First-principles data

At the PBE level, AlCu2Ni4Cr (I4/mmm) shows a magnetization M of 0.39 μB per atom. At the r2SCAN+D4 level, LaBi3O4Te2 (C2/m) shows a magnetization M of 0.00 μB per atom. At the r²SCAN level, GaGd3Br3 (Pm-3m) shows a magnetization M of 0.00 μB per atom. At the r2SCAN+rVV10 level, copper selenate (P2_1/m) shows a magnetization M of 0.00 μB per atom. At the PBEsol level, Mn2SiB2 (Cmmm) shows a magnetization M of 0.00 μB per atom. According to r²SCAN, IrSi3As3 (Cm) has a magnetization M of 0.00 μB per atom. According to r²SCAN, NaB5C (P4/mmm) has a magnetization M of 0.00 μB per atom. According to PBE, Co4MnLa (Cmmm) has a magnetization M of 1.49 μB per atom. According to PBE, Cs2PtSb2 (Cmmm) has a magnetization M of 0.11 μB per atom. According to HSE06, NbLi2NaO4 (P3_121) has a magnetization M of 0.00 μB per atom. According to r2SCAN+rVV10, vacancy-ordered double perovskite Rb2HfBr6 (Fm-3m) has a magnetization M of 0.00 μB per atom. According to r2SCAN+U, VFe2O5 (C2/c) has a magnetization M of 0.00 μB per atom. At the r2SCANh level, WBaRa2O6 (Fm-3m) shows a magnetization M of 0.00 μB per atom. According to r²SCAN, NaCoC2O6 (R3) has a magnetization M of 0.00 μB per atom. At the r²SCAN level, Ga2Ba (Imma) shows a magnetization M of 0.00 μB per atom. According to r²SCAN, YHfN2F (Pna21) has a magnetization M of 0.00 μB per atom.